Computed values

| formula | space group | case | functional | remark | electron affinity χ [eV] |
|---|---|---|---|---|---|
| tetragonal ClHgTl | No. 129 | (100) surface, thickness t = 10.9 Å | HSE12 | - | 3.61 |
| tetragonal Cl4Cs2O2Os | No. 139 | (100) surface, thickness t = 14.4 Å | r2SCAN meta-GGA | - | 4.38 |
| InSbSe3 | P3m1 | sheet, 3 layers | rVV10 | doubtful | 4.75 |
| scheelite-type scandium vanadate | - | (001) surface, thickness t = 13.2 Å | r2SCAN+D3(BJ) | - | 5.33 |